First-principles data

r2SCAN predicts that tetragonal zirconium silicon telluride in P4/nmm, #129 has a magnetic moment per atom of 0.00 μB/atom.
VASP (PBE+U) gives the Ca–P complex in 8-nm-thick Al2Ga20In14N36 a defect energy level relative to the valence band maximum of 0.8188 eV, an electron capture barrier of 0.397 eV, a log₁₀ of the SRH-limited carrier lifetime of -4.74 s and a log₁₀ IQE at 10 A/cm² of 1.91 %.
r2SCAN predicts that monoclinic In2Cd3O6 in C2/m, #12 has a ρ_calc of 7.33 g/cm3, a decomposition energy (negative if stable) of 75 meV/atom and a cohesive energy of the solid of 3.74 eV atom⁻¹.
r2SCAN+rVV10 gives orthorhombic Au3I2Br in Cmme, #67 a cell volume per atom of 30.4 Å³ per atom.
r2SCAN gives rhombohedral Rh3La2Li in R-3m, #166 a formation enthalpy of -0.60 eV atom⁻¹.
r2SCAN predicts that orthorhombic RuLaGe in Cmcm, #63 has a formation enthalpy of -0.67 eV atom⁻¹.
BEEF-vdW against the same structure gives orthorhombic CuYS2 in Pnma, #62 (compare: structure) an E − E_ref in BEEF-vdW (ref: lower-energy structure in the trial report) of -11 meV/atom.
r2SCAN predicts that cubic AgCu4La in F-43m, #216 has a ρ_calc of 8.71 g/cm3, a decomposition energy (negative if stable) of 9 meV/atom, a cohesive energy of the solid of 3.88 eV atom⁻¹ and a density of states at the Fermi level of 0.42 per eV per atom.